CuMgInTe3 (Cm); r²SCAN; powder d: 86.3 pm/V; largest d with pump and harmonic polarised alike: 144 pm/V; Miller ratio: 0.208 pm/V
Li₇NbO₆ (lithium niobium oxide) (R3, rhombohedral); r²SCAN; powder d: 0.95 pm/V; largest d with pump and harmonic polarised alike: 1.39 pm/V; Miller ratio: 0.070 pm/V
bismuth tungstate (Bi₂WO₆) (Aea2, orthorhombic); r²SCAN; powder d: 7.23 pm/V; largest d with pump and harmonic polarised alike: 9.86 pm/V; Miller ratio: 0.071 pm/V
TlBiP2S6 (P21); r²SCAN; powder d: 26.8 pm/V; largest d with pump and harmonic polarised alike: 59.4 pm/V; Miller ratio: 0.154 pm/V
gallium(III) sulfide (Ga₂S₃) (I4₁md, tetragonal); r²SCAN; powder d: 2.91 pm/V; largest d with pump and harmonic polarised alike: 6.57 pm/V; Miller ratio: 0.058 pm/V
orthorhombic silicon phosphide; r²SCAN; powder d: 3.12 pm/V; largest d with pump and harmonic polarised alike: 3.96 pm/V; Miller ratio: 0.008 pm/V
Cu3VTe2S2 (Cmm2); r²SCAN; powder d: 18.2 pm/V; largest d with pump and harmonic polarised alike: 27.5 pm/V; Miller ratio: 0.040 pm/V
BiGaO3 (Pmc21); r²SCAN; powder d: 4.20 pm/V; largest d with pump and harmonic polarised alike: 6.88 pm/V; Miller ratio: 0.059 pm/V
CuZn₂AlS₄ (copper zinc aluminum sulfide) (I4̄2m, tetragonal); r²SCAN; powder d: 2.09 pm/V; largest d with pump and harmonic polarised alike: 2.86 pm/V; Miller ratio: 0.020 pm/V
CdCu₂SiS₄ (I4̄2m, tetragonal); r²SCAN; powder d: 3.60 pm/V; largest d with pump and harmonic polarised alike: 4.92 pm/V; Miller ratio: 0.018 pm/V
SrBiO₅N (Cm, monoclinic); r²SCAN; powder d: 2.98 pm/V; largest d with pump and harmonic polarised alike: 4.48 pm/V; Miller ratio: 0.207 pm/V
GeNb₂O₆ (Cc, monoclinic); r²SCAN; powder d: 6.94 pm/V; largest d with pump and harmonic polarised alike: 16.2 pm/V; Miller ratio: 0.061 pm/V